First-principles data

Compound & Symmetry & Theory & Calculated direct–fundamental quasiparticle gap difference (G₀W₀, electron–hole interaction neglected) [eV] \\
\hline
rhombohedral YH₂Cl & R-3m & G₀W₀@r2SCAN & 0.18 \\
ScHBrCl & P63mc & G₀W₀@r2SCAN & 0.09 \\
Tl4TeO5 & P-1 & G₀W₀@r2SCAN & 0.11 \\
orthorhombic LiAlSeBr₂ & C222 & G₀W₀@r2SCAN & 0.07 \\
monoclinic Li₂BeH₄ & P2₁/c & G₀W₀@r2SCAN & 0.00 \\
rhombohedral SrSiF₆ & R-3m & G₀W₀@r2SCAN & 0.00 \\
RbZn2PS & I4mm & G₀W₀@r2SCAN & 0.04 \\
Li2C2O4 & C2/m & G₀W₀@r2SCAN & 0.29 \\
monoclinic CaSnGeO₅ & C2/c & G₀W₀@r2SCAN & 0.00 \\
hexagonal Sr₂BN₂I & P-6m2 & G₀W₀@r2SCAN & 0.44 \\
monoclinic CsTaBr₂Cl₄ & C2/c & G₀W₀@r2SCAN & 0.08 \\
rhombohedral NaCdCl₃ & R-3 & G₀W₀@r2SCAN & 0.08 \\